Compound & Symmetry & Case & Theory & Remark & Result \\
\hline
clean (10-10)-oriented AlN surface & - & Cl atom (bonded to Al) of intact adsorbed AlCl3, adsorbate coverage of 1.08 per nm² & r2SCAN on r2SCAN+rVV10 geometries & at best metastable, as a reacted form is lower & Bader charge of Cl (ground state) -0.82 e; Bader charge of Cl (with the core hole, counting its charge) -0.03 e; adsorbate's gain of Bader electrons with the core hole (which overstates the charge transfer) 0.18 \\
fluorinated (-111) surface of monoclinic HfO2 with 18.3 fluorine atoms per square nanometer & - & recoil ejection of O from the surface, kick 25° from the outward normal at a random open azimuth to the O atom, which has 3 O-Hf bonds to the surface and lies 1.84 Å below the highest atom, 1.31 nm² cell at 0 K & r2SCAN molecular dynamics & not checked against measurements & threshold recoil energy 11.3 eV; ratio of the threshold recoil energy to the frozen-atom removal energy 1.14 \\
wurtzite Al0.67Sc0.33N with Ga on 8.33% of the cation sites & - & (0001) film at +2% biaxial strain, one quasi-random Al28Sc16Ga4N48 cell, uniform polarization reversal through the layered hexagonal structure & LDA & the same calculation in r2SCAN+rVV10 missed its lab check; real films switch at far lower fields & intrinsic coercive field from the path's steepest slope (forward) 11.2 MV/cm; intrinsic coercive field from the path's steepest slope (backward) 11.0 MV/cm \\
intermediate in the aqueous cleavage of the Si-O bond of Si(CH2Cl)(OH)2-OSiH3 (a cluster model of a low-k film or a silane's monolayer) by water (helped by H3PO4) & - & 3 further explicit waters, etchant at 1 mol/L, associative path; at this point: adduct & ωB97M-V/SMD//B3LYP-D4 & - & Si-O Wiberg bond order (bond to the leaving group) 0.55; intrinsic atomic orbital charge on the central Si 1.76 e; intrinsic atomic orbital charge on the leaving O -1.01 e \\
Cl-covered Si(001)-2×1 & - & reaction P(SiH3)3(g) + Cl* → P(SiH3)2* + SiH3Cl(g) (exchange with a surface group; the two bonds swap partners) at a surface Ge atom next to Si, 2.36 nm² cell & r2SCAN+rVV10 & not checked against measurements & activation barrier (from the adsorbed state) 0.99 eV; transition-state energy (relative to the separated reactants) 0.68 eV; reverse barrier (from the adsorbed products) 0.65 eV \\
HfF4(100) slab & - & ligand transfer F* + SiHCl(CH3)2 → Cl* + SiHF(CH3)2, which hands Cl to a top Hf atom (originally bonded to 6 F), A = 1.52 nm² per surface cell & RPBE//r2SCAN+rVV10 & r2SCAN+rVV10 missed its lab check on barriers & activation barrier (from the adsorbed state) 0.76 eV; transition-state energy (relative to the separated reactants) 1.00 eV; reverse barrier (from the adsorbed products) 0.68 eV; overall barrier (largest rise from any state to a later one, desorption included) 1.00 eV \\
α-quartz SiO2 & P3221 & Sn on Si's site, charge -1, spin 1/2, about C1 symmetry, nucleus: O with 2 Si at 1.61 to 1.62 Å, 3.33 Å from the atom with the most spin & r2SCAN on HSE06 geometries & a lower, rearranged state exists; in a test radical the isotropic part was over 25% off the all-electron value & isotropic ¹⁷O hyperfine coupling a -23.5 MHz; axial ¹⁷O hyperfine coupling b (A∥ = a + 2b) -2.13 MHz \\
NiAl & Pm-3m & randomly placed interstitial C atoms, 6.1 per 100 lattice sites, begun on the site that a learned potential chose & GGA-PBEsol & the interstitials may not be on their most stable site; many interstitials left their starting site & density of states at the Fermi level 0.36 states/(eV atom) \\